Task: estimate the DFT-HSE06 result for an In atom (bonded to 6 O at 2.10 to 2.30 Å; 2.4 Å into the amorphous In3GaZn2O8 from the interface) in a stack of amorphous HfO2 on amorphous In3GaZn2O8 (remark: one small model of the interface).
Answer: ground-state IAO charge of In 1.16 e

Q: What does DFT-HSE06 give for an In atom (bonded to 6 O at 2.11 to 2.33 Å; 4.5 Å into the amorphous InGaZnO4 from the interface) in a stack of amorphous InGaZnO4 capped with amorphous HfO2 (remark: one small model of the interface)?
A: The ground-state IAO charge of In is 1.24 e.

Q: What does DFT-HSE06 give for an In atom (bonded to 3 O at 2.11 to 2.31 Å and 1 Al at 2.87 Å; 2.0 Å from the defect's centre; 0.9 Å into the amorphous InGaZnO4 from the interface) at an O vacancy (charge 0; 0.4 Å into the amorphous Al2O3 from the interface) in a stack of amorphous InGaZnO4 capped with amorphous Al2O3 (remark: one small model of the interface; includes a wider rearrangement of the stack)?
A: The ground-state IAO charge of In is 0.78 e.

Q: What does DFT-HSE06 give for an In atom (bonded to 4 O at 2.09 to 2.36 Å and 1 In at 2.99 Å; 1.9 Å from the defect's centre; 3.5 Å into the amorphous InGa3Zn2O8 from the interface) at an O vacancy (charge 0; 4.1 Å into the amorphous InGa3Zn2O8 from the interface) in a stack of amorphous InGa3Zn2O8 capped with amorphous HfO2 (remark: one small model of the interface; includes a wider rearrangement of the stack)?
A: The ground-state IAO charge of In is 0.79 e.

Q: What does DFT-HSE06 give for an In atom (bonded to 5 O at 2.01 to 2.35 Å; 6.2 Å into the amorphous InGa3Zn2O8 from the interface) in a stack of amorphous InGa3Zn2O8 capped with amorphous Al2O3 (remark: one small model of the interface)?
A: The ground-state IAO charge of In is 1.18 e.

Task: estimate the DFT-HSE06 result for an In atom (bonded to 4 O at 2.04 to 2.12 Å; 3.6 Å from the defect's centre; 4.9 Å into the amorphous In3GaZn2O8 from the interface) at an O vacancy with added 2 H (charge +3; spin moment 1 μB; 1.9 Å into the amorphous In3GaZn2O8 from the interface) in a stack of amorphous In3GaZn2O8 capped with amorphous Al2O3 (remark: one small model of the interface; includes a wider rearrangement of the stack; the passivant doesn't stay bonded at the defect).
Answer: ground-state IAO charge of In 1.13 e

Task: estimate the DFT-HSE06 result for an In atom (bonded to 6 O at 2.06 to 2.42 Å; 0.1 Å into the amorphous InGaZnO4 from the interface) in a stack of a-SiO2/a-InGaZnO4 stack (model 2) (remark: one small model of the interface).
Answer: ground-state IAO charge of In 1.26 e

Q: What does DFT-HSE06 give for an In atom (bonded to 5 O at 2.05 to 2.26 Å; 2.8 Å from the defect's centre; 2.4 Å into the amorphous In2O3 from the interface) at an O vacancy with added NH (charge +4; 1.3 Å into the amorphous In2O3 from the interface) in a stack of amorphous In2O3 capped with amorphous HfO2 (remark: one small model of the interface; includes a wider rearrangement of the stack; atoms move off their sites; the passivant doesn't stay bonded at the defect)?
A: The ground-state IAO charge of In is 1.25 e.

Q: What does DFT-HSE06 give for an In atom (bonded to 4 O at 2.11 to 2.36 Å and 1 P at 2.61 Å; 0.1 Å into the amorphous HfO2 from the interface) in a stack of HfO2/InP(001) stack (In-terminated substrate) (remark: one small model of the interface)?
A: The ground-state IAO charge of In is 0.95 e.